DFT results

DFT-r2SCAN gives Ga$_2$AlPAs$_2$ in No. 119 (+0.8% (001) biaxial strain) an energy relative to the unstrained cell of 1.050 meV/atom and a mean in-plane stress, positive in tension of 1.016 GPa. SevenNet-0 (machine-learned potential) predicts that Cs$_3$AgTe (cesium silver telluride) in No. 176 (-0.5% [0001] uniaxial strain) has an energy relative to the unstrained cell of 0.101 meV/atom and a uniaxial stress, positive in tension of -0.125 GPa. DFT-PBEsol predicts that MgCdZnS3 in R3m (+2% uniaxial strain along [11-20], other dimensions held) has an energy relative to the unstrained cell of 2.461 meV/atom and a uniaxial stress, positive in tension of 1.762 GPa. rVV10 gives MgBiSbF12 in P1 (+3% biaxial strain in the (001) plane) an energy relative to the unstrained cell of 3.941 meV/atom and a mean in-plane stress, positive in tension of 1.464 GPa.